First-principles data

L12 Pd3Sn [Pm-3m], +1% uniaxial strain along [111] by DFT-PBEsol (remark: without LO-TO splitting) → top optical phonon 207 cm⁻¹
tetragonal SrAl₂SnO₆ [No. 121] by DFT-r2SCAN (remark: without LO-TO splitting) → top optical phonon 766 cm⁻¹
orthorhombic Y₂Sc₃In₂N₇ [No. 44] by PET-MAD-S 1.6+D3(BJ) (machine-learned potential) (remark: without LO-TO splitting) → top optical phonon 647 cm⁻¹
tetragonal ordered Cd₀.₅Zn₀.₅S [No. 115] by DFT-r2SCAN (remark: without LO-TO splitting) → top optical phonon 308 cm⁻¹
trigonal CdBeSSe [No. 156] by MACE-MPA-0 (machine-learned potential) (remark: without LO-TO splitting) → top optical phonon 517 cm⁻¹
zinc blende CdSe [No. 216], (111) biaxial strain, ε = +0.75% by DFT-PBEsol (remark: without LO-TO splitting) → top optical phonon 166 cm⁻¹ [observed: unstrained CdSe (zincblende, F-43m): zone-centre TO phonon = 169 cm⁻¹ (300 K)]
InGaSSe [P-6m2], -1% uniaxial strain along [1-100] by PBE+D3(BJ) (remark: without LO-TO splitting) → top optical phonon 320 cm⁻¹
SnGeSSe3, sheet by DFT-PBEsol (remark: without LO-TO splitting) → top optical phonon 324 cm⁻¹